DFT results

formula	space group	system	functional	remark	E_form [eV]
PdPtCo2Si2	#99	neutral Pd-on-Si antisite defect (next to 4 Co, 4 Pd and 1 Pt), 24-atom cell, chemical potentials of the pure elements	PET-OMat-S (machine-learned potential)	-	3.15
Ti5HfC3	#12	neutral C vacancy (site 4 of 4), 36-atom cell, chemical potentials of the pure elements	r²SCAN+SOC	doubtful: it includes the strain energy of another functional's geometry	2.80
Zn6S5Se	#5	neutral S vacancy (site 2 of 3), 36-atom cell, chemical potentials of the pure elements	PBEsol	-	3.69
YK2SbS4	#10	neutral Cu at an interstitial site, 32-atom cell, chemical potentials of the pure elements	HSE06	doubtful: it includes the strain energy of another functional's geometry	1.24
Sn3Ge3Si4	#8	neutral Ge vacancy (next to 1 Ge and 3 Si), 30-atom cell, chemical potentials of the pure elements	LDA	doubtful: it includes the strain energy of another functional's geometry	1.95
Ag3Au12Pd	#123	neutral H at an interstitial site, 32-atom cell, chemical potentials of the pure elements	PET-MAD-S 1.6 (machine-learned potential)	-	0.58
ZnIr2Mg3Si2	#156	neutral Mg-on-Ir antisite defect (site 2 of 2), 32-atom cell, chemical potentials of the pure elements	HSE06	doubtful: it includes the strain energy of another functional's geometry	3.86
Pd8AgZn2	C2/m	neutral H interstitial, 33-atom cell, from the pure elements	r²SCAN	-	-0.05
Zn6Cu5Pd	#65	neutral Cu vacancy (site 2 of 3), 36-atom cell, chemical potentials of the pure elements	r²SCAN	-	0.67
Al9NiRu2Ti4	#99	neutral Ti vacancy (site 4 of 4), 32-atom cell, chemical potentials of the pure elements	r²SCAN	-	1.97
Au2Ti3Zr3	#25	neutral Au vacancy (site 1 of 2), 32-atom cell, chemical potentials of the pure elements	PBEsol	-	4.33
Mo2S3Te	#164	neutral Te vacancy, 36-atom cell, chemical potentials of the pure elements	r²SCAN+D3(BJ)	-	1.54